hybrid DFT (HSE06) predicts that monoclinic (P21/c) ZrO2 with Gd on 3.12% of the cation sites, Sc on 3.12% of the cation sites and compensating vacancies on 1.56% of the O sites (stress-free, one quasi-random Zr30GdScO63 cell) has a mean strain-clamped static permittivity, electronic plus ionic of 19.2, a lowest principal clamped static permittivity ε^S of 16.3, an intermediate principal static κ at fixed strain of 19.9 and a maximum principal static dielectric constant, strain-clamped of 21.3. r2SCAN ΔSCF on r2SCAN+rVV10 geometries predicts that an N atom (in C4H12HfN2; bonded to 2 C and Hf, and to Hf of the surface) of the adsorbed product of the step O-H* + O-Hf(NMe2)3* → (O)2Hf(NMe2)2* + HNMe2 (earlier: Hf(NMe2)4 binds at O-H and loses NMe2 as HNMe2) on hydroxylated (-111) surface of monoclinic HfO2 with 2.3 terminal and 2.3 bridging OH groups per nm² (θ = 0.76 nm⁻²) (remark: its lab check passed, but had no case like this; the product may have lower forms) has a N 1s BE (vs. E_vac of the adsorbate-free surface, one-point calibration to experiment) of 403.06 eV. DFT (PBEsol) predicts that the band of the O-H stretch of hydrogen-bonded OH bonded to Si (the 3rd highest in wavenumber of 3 such; one mode per cell) at the reacting site after the step O-H* + Si(nPr)(OMe)3 → O-Si(nPr)(OMe)2* + MeOH on low-cristobalite SiO2(101) (single-silanol coverage: 4.9 nm⁻²) (A_cell = 1.6 nm²) (remark: not checked against measurements; the product may have lower forms) has an infrared intensity I⊥ (per cell, field perpendicular to the surface plane) of 320 km/mol. LDA on r2SCAN+rVV10 geometries predicts that a free-standing (101) film of 6 cation layers cut from tetragonal (P42/nmc) Hf0.5Zr0.5O2 (indexed on a 3.6 × 3.6 × 5.2 Å cell, Hf and Zr in alternate planes, bare, doped with 1 Si for Hf per 45 Å² cell, dopants in the second cation layer) (remark: not checked against measurements) has a dissolution energy of SiO2 (α-cristobalite) with formation of monoclinic HfO2 of 0.589 eV per Si and a vacuum-level offset of the doped film minus that of the undoped film (dopant-side face relative to the opposite face) of 0.15 eV. ωB97M-V/C-PCM//B3LYP-D4 with no outer waters predicts that the aqueous-phase conversion of [NbF5(OH)]⁻ to [NbF6]⁻ by HF with release of H2O (remark: not checked against measurements, and ωB97M-V/SMD's mean absolute error on binding constants is 8.1 log units) has a decadic logarithm of Keq at 25 °C of 6.3. DFT (r2SCAN) predicts that a Mg_Mo center in MoSi2 in I4/mmm (remark: not checked against measurements) has a formation energy relative to the most stable Mg site in the extreme Mo-rich limit, where a native defect has zero formation energy of 5.94 eV, a formation energy relative to the most stable Mg site in the extreme Si-rich limit, where a native defect has zero formation energy of 0.00 eV and an E_f − E_f,min for Mg sites at mid-range chemical potentials of 1.52 eV. PBE0-D3(BJ)/SMD//B3LYP-D4 with no outer waters predicts that the aqueous conversion of [Cu(C2O4)2(H2O)]²⁻ (square pyramidal, doublet, ligand bound by 4 carboxyl O) to [Cu(C2O4)2(H2O)2]²⁻ (octahedral, doublet, ligand bound by 4 carboxyl O) (balanced by liquid water; ligand, in any protonation state: oxalate) (remark: not checked against measurements) has a standard Gibbs energy change (ΔG°, 25 °C) of 31.1 kJ mol⁻¹. DD-r2SCAN gives a Li_Ga center in monoclinic Ga2O3 (lowest-energy configuration for each charge state) (remark: its two charges lie on unlike sites or axes; not checked against measurements) an E(1-/2-) - E_VBM of 2.43 eV, a pressure dependence of the (-1/-2) level above EV, d(ET − EV)/dP of 11 meV/GPa and a linear pressure coefficient of E_CBM − ε(-1/-2) of 34 meV/GPa. rev-vdW-DF2 gives a single titanium atom substituted into the palladium lattice 2.3 Å beneath the (111) face (remark: this method missed its lab check on pure metals) a substitution energy E_sub (Ti on the Pd site, elemental solid reference states) of -3.62 eV and a segregation energy relative to the equivalent site 4.5 Å below the surface (negative if this site is favored) of -0.24 eV. DFT (PBEsol) predicts that the solute Ru on the (110) surface of Mo in Im-3m (unreconstructed, with the step along [1-11], on the vicinal (5 4 -1) surface with terraces 11.5 Å wide, one Ru per 8.1 Å of step, with Ru in place of a top-layer Mo atom in the terrace's middle) (remark: converged only to about 0.04 eV) has a work-function shift Δφ with respect to the clean surface of 0.00 eV. rev-vdW-DF2 gives Al in place of one Cu atom 1.2 Å below the Cu(110) surface (remark: this method missed its lab check on pure metals) a substitution energy E_sub (Al on the Cu site, elemental solid reference states) of -0.74 eV and a segregation energy relative to the equivalent site 3.7 Å below the surface (negative if this site is favored) of -0.07 eV. rev-vdW-DF2//r2SCAN+rVV10 predicts that AlCl3(ads) on β-Si3N4(10-10), surface termination 4.5 NH2/nm² + 4.5 NH/nm² (adsorbed without dissociation, 0.76/nm²) (remark: not checked against measurements; counts from the monomer, though the vapour can be largely dimers) has an adsorption energy E_ads (negative = exothermic) of -2.48 eV. rev-vdW-DF2 gives RhHF5 adsorbed on the Al/Rh-terminated RhAl(110) surface (remark: the surface itself rearranges; some starts fell apart, so it may be short-lived) a net Bader charge of the adsorbate of -2.24 e, a work function change upon adsorption at one adsorbate per 1.01 nm² of 1.86 eV and a harmonic ν_max of the adsorbate of 1582 1/cm. ωB97M-V//r2SCAN+rVV10 predicts that the reaction O-H* + MoCp2H2 → O-MoH2(C5H5)* + CpH (MoCp2H2 = bis(cyclopentadienyl)dihydridomolybdenum) on a-Al2O3 with an OH site density of 7.2 sites/nm² (slab cell with a surface area of 1.11 nm²) (remark: not checked against measurements; one patch of a glass that a learned potential made; the slab has a lower form) has a reaction energy from the separated reactants to the adsorbed products of 0.19 eV, a reaction energy including product desorption, relative to the separated reactants of 0.72 eV and a by-product desorption energy of 0.53 eV. RPBE predicts that the Al adatom on Al-terminated A15 Mo3Al(111) (unreconstructed surface, lowest-energy termination) (remark: the same calculation in r2SCAN missed its lab check on pure metals' adatoms; uses lower magnetic states in which it wasn't relaxed; this ideal face wouldn't be stable in equilibrium) has an Em of 1.15 eV. r2SCAN+rVV10 predicts that monoclinic (P21/c) HfO2 with In on 6.25% of the cation sites and Ta on 6.25% of the cation sites (stress-free, one quasi-random Hf28In2Ta2O64 cell) (remark: not checked against measurements) has an average high-frequency dielectric constant ε∞ of 4.63. DFT (r2SCAN) gives wurtzite AlN alloyed with In at 8.33% of the cation sites (no applied stress, one SQS realization with cell contents Al44In4N48, uniformly poled (one domain)) (remark: not checked against measurements) an elastic constant C11 of 384 GPa, an elastic constant C12 of 135 GPa, an elastic constant C13 of 104 GPa, an elastic constant C33 of 371 GPa and an elastic constant C44 of 114 GPa. ωB97M-V//ωB97X-D3(BJ) gives the unimolecular decomposition of SnHF(g) to SnF(g) and H(g) (remark: not checked against measurements) a ΔE_diss(0 K) of 2.54 eV. DFT (r2SCAN) gives an O atom (bonded to 3 Ga; 3.25 Å from the defect) at an O vacancy (charge 0; the missing O was bonded to 1 In and 2 Ga; nearest metals Ga at 1.6 Å, Ga at 1.7 Å, In at 2.2 Å, In at 3.3 Å and Ga at 3.5 Å) in amorphous In-Ga oxide (In:Ga = 1:2) (remark: not checked against measurements; a learned potential made the glass; with the core hole its sign may differ) an initial-state chemical shift of the O 1s binding energy from its mean in the defect-free film of 0.34 eV and an initial-state oxygen 1s core-electron binding energy minus that of the same atom without the defect of 0.07 eV. DFT (r2SCAN) gives B2 RhGa (r²SCAN geometry) a ρ₀λ product (constant mean free path approximation) of 14.3 ×10⁻¹⁶ Ω m². ωB97M-V//r2SCAN+rVV10 gives the reaction Si-H* + RuCp2 → Si-Ru(C5H5)* + CpH (RuCp2 = bis(cyclopentadienyl)ruthenium) on 4H-SiC(0001), with one H on each top Si atom (0.98 nm² cell) (remark: not checked against measurements; on the hexagonally stacked one of this polytype's two terraces; the gaseous product is hardly bound there) a reaction energy from the separated reactants to the adsorbed products of 2.33 eV. DFT (LDA) gives perovskite-type SrTiO3 in which zinc replaces 1 of the titanium atoms and lanthanum replaces 2 of the strontium atoms in 8 formula units (most stable configuration found, fully relaxed, P1 symmetry, pseudocubic a ≤ b ≤ c) (remark: not checked against measurements; the cell is polar, so this may be a frozen ferroelectric's response; omits the quantum motion that keeps real SrTiO3 non-polar; includes local shifts around the defects) a polarization estimated from nominal ionic charges of 8.7 μC/cm2. ωB97X-D3(BJ) predicts that gaseous SbO⁻ (triplet, anion of: antimony monoxide) has a Sb–O separation of 1.863 Å. hybrid DFT (HSE06) gives the Al_Si–C_i complex in diamond cubic Si in Fd-3m (charge 0, spin 1/2, about C2v symmetry, nucleus: Si with 1 C at 1.82 Å and 3 Si at 2.33 to 2.46 Å, 1.82 Å from the atom with the most spin, mean of 2 alike) (remark: the isotropic part lacks core polarization) a ²⁹Si HFC Axx (principal value of smallest magnitude) of 31.5 MHz, a middle principal silicon-29 HFC value by magnitude of 32.6 MHz and a largest-magnitude principal value of the ²⁹Si hyperfine tensor of 33.5 MHz. ωB97M-V//ωB97X-D3(BJ) gives gaseous MnI2 (name: manganese diiodide) a contribution of manganese 3d atomic orbitals to the molecular orbital holding the excess electron in the relaxed anion of 55 %, a contribution of manganese 4s atomic orbitals to the molecular orbital holding the excess electron in the relaxed anion of 41 % and an excess-electron orbital RMS radius (optimised anion) of 1.7 Å. optB88-vdW//rev-vdW-DF2 predicts that transfer of the CF3C(O)CC(CF3)O ligand from adsorbed Ir(CF3C(O)CC(CF3)O) to the Ir(211) surface, giving Ir* and CF3C(O)CC(CF3)O* (remark: the same calculation in rev-vdW-DF2 missed its lab check; the barrier may be too low, as DFT didn't follow the whole path) has a barrier height from the adsorbed reactant to the transition state of 0.91 eV. collision theory for hard spheres 5 Å across gives the gas-phase protolysis IrCl3 + HI → IrCl2I + HCl (remark: not checked against measurements; no saddle was found, and the real rate may be far lower) a decadic logarithm of an upper limit on the reaction rate constant in cm³ per molecule per second at 100 °C in the high-pressure limit of -9.6, a decadic logarithm of an upper limit on the reaction rate constant in cm³ per molecule per second at 200 °C in the high-pressure limit of -9.6, a decadic logarithm of an upper limit on the reaction rate constant in cm³ per molecule per second at 300 °C in the high-pressure limit of -9.5 and a decadic logarithm of an upper limit on the reaction rate constant in cm³ per molecule per second at 400 °C in the high-pressure limit of -9.5. DFT (r2SCAN) gives an In atom (bonded to 6 O; 3.14 Å from the defect) at interstitial H (charge -1; as a hydroxyl; nearest metals In at 2.4 Å, In at 2.5 Å, Ga at 2.9 Å, Ga at 2.9 Å and In at 3.1 Å) in amorphous 4:2:3 indium-gallium-zinc oxide (remark: such values missed their lab check, which had only other elements; a learned potential made the glass; it may ionize in a larger cell; metals trap two of the electrons, and in HSE06 such forms are almost never as stable as charge +1; includes a lasting rearrangement of the glass) a ¹¹⁵In quadrupolar coupling constant C_Q of -50 MHz and a ηQ of 0.70. ωB97M-V//ωB97X-D3(BJ) predicts that the gas-phase ion-pair formation e⁻ + ZrCp(NMe2)3 → Zr(NMe2)3⁺ + Cp⁻ + e⁻ (remark: not checked against measurements) has a 0 K thermochemical threshold energy of 7.58 eV. LAK on r2SCAN geometries predicts that an O vacancy holding one H (charge 0; as H on metal; the missing O was bonded to 1 In, 1 Ga and 2 Zn; nearest metals Zn at 1.7 Å, Zn at 1.9 Å, Ga at 2.2 Å, In at 2.4 Å and Ga at 3.5 Å) in amorphous 1:4:1 indium-gallium-zinc oxide (remark: not checked against measurements; a learned potential made the glass; this form is never the stable one in HSE06) has an rms EPR linewidth ΔB_rms (whole pattern, In, Ga and H hyperfine structure) of 71.8 mT, a second-moment width √M2 of the full In, Ga and H ESR hyperfine envelope omitting the nucleus with the largest share of M2 of 11.7 mT and a normalized participation ratio of the spin density (~170-atom cell) of 0.040. DFT (r2SCAN) gives a-Al2O3/a-InGaZnO4 interface with a nearby oxygen vacancy (0.6 Å into the amorphous Al2O3 from interface 1, total charge 0, reaction: the O vacancy + H2 → 2 H on its cations) (remark: one path at one site in one model; may include a change elsewhere in the stack; its electrons have left the vacancy; not checked against measurements) a barrier height for the reverse reaction of 0.92 eV. DFT (r2SCAN) predicts that a Zn atom (bonded to 4 O at 1.89 to 2.05 Å) (the higher in coupling of 2 such) in a-Ga-Zn-O (cation ratio Ga:Zn = 1:1) (pristine structure from quench run 1) (remark: such values missed their lab check; a learned potential made the glass) has a ⁶⁷Zn quadrupolar coupling constant C_Q of 23.7 MHz and a ηQ of 0.84.